Calculated properties

NbK₂ClF₆ [Fmm2, No. 42]
functional: r2SCAN+rVV10
calculated density: 2.69 g cm⁻³
energy relative to competing phases: 30 meV per atom
E_coh per atom: 4.69 eV per atom

NiZnF₄ [P2₁/c, No. 14]
functional: DFT-r2SCAN
site magnetic moment (max.): 1.72 Bohr magnetons
magnetization: 0.00 T
magnetic energy difference ΔE = E_other − E_FM (lowest-energy other order): -8 meV per magnetic atom

GeCl₄ [P2₁/c, No. 14]
functional: HSEsol
magnetic moment per atom: 0.0 μ_B/atom

Al₆Fe₃Nb [Pmm2, No. 25]
functional: DFT-r2SCAN
calculated density: 5.25 g cm⁻³
energy relative to competing phases: 115 meV per atom
E_coh per atom: 4.42 eV per atom
total DOS at the Fermi energy: 0.04 per eV per atom